crystal, space group, case, method, remark, result
VNb₂N₃, "Pmn2₁, No. 31", "neutral Nb-site vacancy (site 1 of 2), periodic cell with 24 atoms", DFT-PBEsol, "doubtful: the moment doesn't fit the electron count, so bands are partly filled on this k-mesh", total magnetic moment per cell 1.207 μB; maximum local spin moment 0.489 μB
WTiLi₂O₆, "R3, No. 146", "Ta substituting for W, substitution level 1/4", LAK, doubtful, total magnetic moment per cell 1 μB; maximum local spin moment 0.161 μB
MoW₂S₃Se₃, -, "Cl substituting for S (site 2 of 3) in a sheet, substitution level 1/9", DFT-PBEsol, -, total magnetic moment per cell 1 μB; maximum local spin moment 0.320 μB
AlGa₄InN₆, "Cm, No. 8", "neutral N interstitial, periodic cell with 36 atoms", DFT-PBEsol, -, total magnetic moment per cell 1 μB; maximum local spin moment 0.397 μB
Si₂GeN₄, "P2₁/m, No. 11", "C substituting for N (site 2 of 4), substitution level 1/16", DFT (LDA), doubtful, total magnetic moment per cell 1 μB
lutetium niobate, "P2/c, No. 13", "neutral Lu-site vacancy, periodic cell with 24 atoms", WC, -, total magnetic moment per cell 3 μB; maximum local spin moment 0.509 μB
γ-silicon nitride, "Fd-3m, No. 227", "neutral N interstitial, periodic cell with 28 atoms", HSEsol, doubtful, total magnetic moment per cell 0.000 μB; maximum local spin moment 0.000 μB
Ba2Li2CS, P-6m2, "neutral C vacancy, 24-atom cell", DFT-r2SCAN, "doubtful: the moment doesn't fit the electron count, so bands are partly filled on this k-mesh", total magnetic moment per cell 1.413 μB; maximum local spin moment 0.026 μB
ordered Mg₀.₅Zn₀.₅S₀.₅Se₀.₅, "P3m1, No. 156", "Sb substituting for S (next to 4 Zn), substitution level 1/12", DFT-r2SCAN, "doubtful: the moment doesn't fit the electron count, so bands are partly filled on this k-mesh", total magnetic moment per cell 0.778 μB; maximum local spin moment 0.154 μB
zinc-blende cadmium telluride, -, "neutral Cd-site vacancy, periodic cell with 32 atoms", DFT-PBE, "doubtful: the moment doesn't fit the electron count, so bands are partly filled on this k-mesh", total magnetic moment per cell 0.750 μB; maximum local spin moment 0.083 μB
Na₃Cl₂I, "P-3m1, No. 164", "neutral H at an interstitial site, biaxially strained by +2.4% in the (0001) plane (ordered-cell indices), supercell of 24 atoms", DFT-PBEsol, -, total magnetic moment per cell 1 μB; maximum local spin moment 0.462 μB
ordered Cd₀.₅Zn₀.₅S, "P-4m2, No. 115", "Bi substituting for Cd, -1.5% (001) epitaxial strain, dopant fraction 1/8", DFT-PBE, doubtful, total magnetic moment per cell 0.924 μB
GeSi2O6, C2, "Ga substituting for Si, 1 in 8", DFT-PBE, -, total magnetic moment per cell 1 μB; maximum local spin moment 0.145 μB
germanium phosphide, -, "As substituting for Ge (site 3 of 3) in a sheet, substitution level 1/18", DFT-PBEsol, -, total magnetic moment per cell 0.998 μB; maximum local spin moment 0.065 μB
ordered In₀.₅Ga₀.₅P₀.₇₅As₀.₂₅, "Cmm2, No. 35", "neutral P-site vacancy (site 2 of 2), periodic cell with 32 atoms", DFT-r2SCAN, -, total magnetic moment per cell 0.999 μB; maximum local spin moment 0.068 μB
Mg7ZnO8, Cmmm, "Au substituting for Mg (site 3 of 3), 7.14% Au", DFT (LDA), -, total magnetic moment per cell 1 μB; maximum local spin moment 0.475 μB
ordered W₀.₂₅Mo₀.₇₅SeTe, "P3m1, No. 156", "Bi substituting for Te (site 1 of 4), substitution level 1/12", PBE+D3(BJ), doubtful, total magnetic moment per cell 0.068 μB; maximum local spin moment 0.009 μB
anatase TiO2, I41/amd, "N substituting for O, under +2.4% of biaxial strain in the (001) plane, 25% N", DFT-PBE, -, total magnetic moment per cell 1 μB
Al₈As₇Bi, "Pmm2, No. 25", "neutral Al antisite on the As site (site 3 of 5), periodic cell with 32 atoms", DFT-PBEsol, "doubtful: the moment doesn't fit the electron count, so bands are partly filled on this k-mesh", total magnetic moment per cell 0.661 μB; maximum local spin moment 0.056 μB
ordered Si₀.₅Ge₀.₅, "P3m1, No. 156", "neutral Ge-site vacancy (site 1 of 3), +1.5% biaxial strain in the (0001) plane (cubic {111}), 24-atom supercell", DFT (LDA), -, total magnetic moment per cell 0.009 μB; maximum local spin moment 0.002 μB
TiSn3O8, Cmmm, "neutral Sn vacancy (site 2 of 2), 24-atom cell", DFT-PBE, doubtful, total magnetic moment per cell 3.978 μB; maximum local spin moment 0.668 μB
sulphotsumoite (Bi₃Te₂S), -, "B substituting for S, 25% B doping", PBE+D3(BJ), doubtful, total magnetic moment per cell 0.387 μB; maximum local spin moment 0.026 μB
ordered Sc₀.₅Al₀.₅N, "Cm, No. 8", "Ti substituting for Sc (site 3 of 3), substitution level 1/6", TPSS, -, total magnetic moment per cell 1 μB; maximum local spin moment 0.521 μB
rhombohedral sodium hexafluoroarsenate, "R-3, No. 148", "Si substituting for As, substitution level 1/4", r2SCAN+rVV10, -, total magnetic moment per cell 1 μB; maximum local spin moment 0.157 μB
SnSi₅C₆, "P3m1, No. 156", "neutral Sn-site vacancy, periodic cell with 48 atoms", r2SCANh, "doubtful: the moment doesn't fit the electron count, so bands are partly filled on this k-mesh", total magnetic moment per cell 1.5 μB; maximum local spin moment 0.385 μB
monoclinic ZrO2, P21/c, "La substituting for Zr, 1 in 8", DFT (LDA), -, total magnetic moment per cell 0.992 μB; maximum local spin moment 0.139 μB
sodium tetrafluoroaurate, "I4/mcm, No. 140", "Sn substituting for Au, substitution level 1/4", mBJ, -, total magnetic moment per cell 1 μB; maximum local spin moment 0.631 μB
Al₇P₂As₅, "R3m, No. 160", "S substituting for As (site 4 of 5), substitution level 1/15", DFT-r2SCAN, doubtful, total magnetic moment per cell 0.107 μB; maximum local spin moment 0.008 μB
ordered Mg₀.₅Cd₀.₂₅Zn₀.₂₅Te, "P3m1, No. 156", "Sb substituting for Cd, substitution level 1/4", DFT-PBEsol, "doubtful: the moment doesn't fit the electron count, so bands are partly filled on this k-mesh", total magnetic moment per cell 0.770 μB; maximum local spin moment 0.202 μB
Ba2ScTaO6, Amm2, "P substituting for O (next to 2 Ta), 16.7% P", DFT-PBE, -, total magnetic moment per cell 1 μB; maximum local spin moment 0.390 μB
WMo3S8, P-6m2, "Re substituting for Mo (site 2 of 2), 1 in 12", PW91, doubtful, total magnetic moment per cell 0.459 μB; maximum local spin moment 0.148 μB
SnSi₂CGe₂, "P3m1, No. 156", "As substituting for Ge (3-fold site), -2% biaxial strain in the (0001) plane (indexed on the ordered cell), 1 in 8", DFT-PBEsol, doubtful, total magnetic moment per cell 0.273 μB; maximum local spin moment 0.012 μB